amorphous InGaZnO4, O atom (bonded to 1 In, 1 Ga and 1 Zn; 2.62 Å from the defect) at an O vacancy holding one H (charge +1; as H on metal; the missing O was bonded to 1 Ga and 2 Zn; nearest metals Zn at 1.9 Å, Zn at 2.1 Å, Ga at 2.1 Å, Zn at 2.8 Å and In at 3.3 Å) by LAK on r²SCAN geometries (remark: such values missed their lab check; a learned potential made the glass; includes a lasting rearrangement of the glass) → quadrupole coupling C_Q of ¹⁷O 4.59 MHz